cubic titanium carbide; WC; DOS within ~0.4 eV of EF: 0.159 states/eV per atom
Ba2CaRuO6 (Fm-3m), Ta substituting for Ca, 1 in 4; HSEsol (remark: not the ground state); DOS within ~0.4 eV of EF: 0.143 states/eV per atom; spin polarization near the Fermi level: 99.74 %; M_tot per cell: 11 Bohr magnetons; maximum local spin moment: 1.565 Bohr magnetons
Pb6S2Se3Te (P3m1), neutral Se-on-S antisite defect (site 1 of 2), 36-atom supercell, elemental reference states; HSE06 hybrid DFT (remark: doubtful: it includes the strain energy of another functional's geometry); formation energy E_f: -0.1 eV
β-lead(II) oxide (Pbcm); vdW-DF-C09; effective mass of electrons: 0.38 mₑ
zirconium triselenide (P21/m); r2SCAN+D3(BJ); theoretical Eg: 0.6 eV; vs measured: optical gap 1.25 eV (ZrSe3 type)
CaYO2Cl (010) surface (C2/m), 3.9-Å-thick slab; SevenNet-l3i5 (machine-learned potential); surface energy γ: 0.7 J/m^2
InGa7As2Sb6 (P1), neutral Sb vacancy (site 1 of 6), 32-atom cell; MS-PBEl; theoretical highest occupied to lowest unoccupied eigenvalue gap: 0.000 eV
ScBiO3 (P21/c); HSE06 hybrid DFT; theoretical Eg: 4.0 eV
Ag3Cu (P-6m2); EAM (force field) (remark: without LO-TO splitting); highest phonon wavenumber at q = 0 (without LO–TO splitting): 203 cm⁻¹
Ti2WNi (P4/mmm); DFT (PBEsol); DOS within ~0.4 eV of EF: 0.932 states/eV per atom
TiAlIr2Co4 (Pmm2); DFT (PBEsol); magnetization M: 0.3 μB per atom
Nb5Ni (Cmmm), (100) surface, 9.1 Å film; DFT (PBEsol); electron work function: 4.4 eV
Cs2GeF2Cl4 (I4/mmm); r2SCAN+SOC (remark: doubtful: it includes the strain energy of another functional's geometry); heat of formation: -2.1 eV/atom
Cd2Zn3S5 (010) surface (Cm), 5.8-Å-thick slab; HSE06 hybrid DFT; surface energy γ: 0.5 J/m^2
InAsS (P21/m); sX-LDA; theoretical Eg: 0.0 eV
Zr2AuAg (I4/mmm), substitutional Pt impurity at the Au site, site fraction 1/8; HISS; DOS within ~0.4 eV of EF: 0.865 states/eV per atom